Simulation summary

Q: What does rev-vdW-DF2 give for Re-for-Mo substitution in a freestanding 2H-phase MoS2 monolayer?
A: The most stable charge state for E_F at midgap is 1 e.

Task: estimate the r2SCAN+rVV10 result for a single O-for-Se substitution in a freestanding 2H-WSe2 monolayer strained in plane to ε_xx = ε_yy = +4%.
Answer: most stable charge state for E_F at midgap 0.00 e

Task: estimate the rev-vdW-DF2 result for CH on S's site in free-standing monolayer 2H-WS2.
Answer: most stable charge state for E_F at midgap -1 e